DFT results

rev-vdW-DF2 run on CH3O adsorbed on Ru(0001) already carrying 2.9 CH2CHCH2 adsorbates per square nanometre, in-plane cell area 1.02 nm² (remark: this method missed its lab check on clean surfaces) finished: formation energy (against CH4(g), H2O(g) and H2(g)) = 0.46 eV, change in adsorption energy from the clean surface (positive if weaker) = 0.12 eV
rev-vdW-DF2 run on SiClN(C(CH3)(NCH(CH3)2))(CH(CH3)2) adsorbed on Ni/Si-terminated NiSi(010) (axes b < a < c) (remark: this method missed its lab check) finished: formation energy (against CH4(g), NH3(g), SiH4(g), HCl(g) and H2(g)) = 3.37 eV
rev-vdW-DF2 run on Hf(N(CH3)2)Cp(NH) adsorbed on Hf/N-terminated HfN(100) (remark: this method missed its lab check) finished: formation energy (against Hf(s), CH4(g), NH3(g) and H2(g)) = 2.83 eV
HSE run on interstitial H atom in the vicinity of the a-Al2O3/a-SiO2 interface, distance to interface 1 = 2.6 Å, in a-Al2O3, CN(O) = 1 at q = +1, CN(Al) = 2 at q = -1, EF - E_VBM(a-Al2O3) = 0, μ referenced to H2 molecules (remark: one site in one model; not checked against measurements) finished: formation energy (charge +1) = -3.14 eV
HSE run on Al_Si near the Si3N4/Al0.25Ga0.75N polar-face interfaces, 0.8 Å into the amorphous Si3N4 from interface 2, the N face, (000-1), of Al0.25Ga0.75N against Si3N4, at a site bonded to 4 N, Fermi level at the VBM of Al0.25Ga0.75N, against fcc Al and Si (remark: one site in one model; a hybrid's energy for a metal is a doubtful reference; not checked against measurements) finished: formation energy (charge 0) = 1.48 eV, formation energy (charge -1) = 2.51 eV
RPBE//rev-vdW-DF2 run on CH3CCHC(CH2)O* on Al/Cu-terminated θ-CuAl2(101) (remark: the same calculation in rev-vdW-DF2 missed its lab check) finished: formation energy (against CH4(g), H2O(g) and H2(g)) = 6.39 eV
r²SCAN run on O interstitial in amorphous In-Ga-Zn-O (In:Ga:Zn = 2:3:1), site that relaxes to a peroxide ion in charge state 0, with one O bonded to Ga at 1.90 Å and In at 2.16 Å and the second O to Ga at 1.94 Å and Zn at 2.18 Å, EF = E_CBM, μ referenced to ½O2 (remark: a learned potential made the glass; not checked against measurements, and a related check on crystals missed; a single hole may be bound too weakly; one site in one model; includes a lasting rearrangement of the glass) finished: formation energy (charge -1) = -0.47 eV
optB88-vdW//rev-vdW-DF2 run on SiHI2(ads) on (Co,Si)-terminated CoSi(100) with CO(ads) already present at 3.4 nm⁻², in-plane cell area 1.17 nm² (remark: the same calculation in rev-vdW-DF2 missed its lab check on clean surfaces) finished: formation energy (against HI(g), SiH4(g) and H2(g)) = -3.46 eV, change in adsorption energy from the clean surface (positive if weaker) = 0.21 eV
optB88-vdW//rev-vdW-DF2 run on Ni(CO)2* on Al-terminated NiAl(100) (remark: the same calculation in rev-vdW-DF2 missed its lab check) finished: formation energy (against Ni(s), CH4(g), H2O(g) and H2(g)) = 1.49 eV
RPBE//rev-vdW-DF2 run on O_ad on the Al/Ru-terminated (110) facet of RuAl (remark: the same calculation in rev-vdW-DF2 missed its lab check) finished: formation energy (against H2O(g) and H2(g)) = -0.28 eV
r2SCAN+rVV10 run on an O vacancy near the interface of amorphous Al2O3 on monolayer WSe2, 2.1 Å into the amorphous Al2O3 from interface 2, at a site bonded to 3 Al, Fermi level at the VBM of monolayer WSe2, against O2 molecules (remark: one site in one model; not checked against measurements) finished: formation energy (charge +1) = 7.74 eV, formation energy (charge 0) = 7.18 eV
r2SCAN+rVV10//rev-vdW-DF2 run on adsorbed H atom on the Si-terminated (112) surface of tetragonal WSi2 carrying 4.8 preadsorbed CH3 per nm², in-plane cell area 1.24 nm² (remark: the same calculation in rev-vdW-DF2 missed its lab check on clean surfaces) finished: formation energy (against H2(g)) = -0.44 eV, change in adsorption energy from the clean surface (positive if weaker) = 0.25 eV